Simulation summary

Compound & Symmetry & Method & Calculated band gap [eV] \\
\hline
Pb4S2SeTe & I-4m2 & PBEsol & 0.00 \\